DFT results

Formula  Space group  Case  Functional  Remark  Result
CHfMgNb  P2/m, no. 10  -  r²SCAN  -  a 5.474 angstrom; b lattice parameter 3.230 angstrom; c-axis lattice parameter 7.987 angstrom; D_calc 7.530 g/cm³; mean distance to the closest neighbouring atom 2.434 angstrom; β angle of the conventional unit cell 106.1 degrees
MgSb₂Sn₂  R3̄m, no. 166  -  r²SCAN  -  atomic volume 28.5 Å3/atom
CdHfN2  I41/amd  -  TASK  -  calculated direct gap Eg,dir 2.622 eV
C4H4Cl2  P-1  at 6 GPa  evGW@r2SCAN  -  calculated band gap 4.58 eV
Cu₂GeHgSeTe₃  Cm, no. 8  -  GGA-PBEsol  -  atomic volume 26.6 Å3/atom
O₃SiZn  Ibam, no. 72  -  GGA-PBEsol  without LO-TO splitting  highest-frequency Γ mode without LO–TO splitting 1100 1/cm
Si2H7NS  Cc  +1.5% biaxial strain in the (001) plane  rVV10  -  calculated band gap 2.75 eV
C₃Si₂Zr₅  R3̄m, no. 166  -  r²SCAN  -  ΔEf -0.93 eV atom⁻¹
Hg₂Te₅Zn₃  I4̄m2, no. 119  +3% biaxial strain in the (001) plane  SevenNet-l3i5 (machine-learned potential)  -  strain energy 7.172 meV per atom; mean biaxial stress (tension positive) 1.172 GPa
Br₆Li₂Sn  P3̄1m, no. 162  -  r2SCAN+D3(BJ)  without LO-TO splitting  highest-frequency Γ mode without LO–TO splitting 288 1/cm
AsC₂GaMn₄  P6̄m2, no. 187  at 4.5 GPa  r²SCAN  -  a 2.957 angstrom; c-axis lattice parameter 11.70 angstrom; D_calc 7.276 g/cm³; mean distance to the closest neighbouring atom 2.129 angstrom; shortest C–neighbor distance in the first coordination shell 1.977 angstrom; distance from carbon to the furthest atom in its first coordination sphere 2.008 angstrom
cubic KNbO₃  -  at 4 GPa  GGA-PBEsol  -  me* 0.37 m0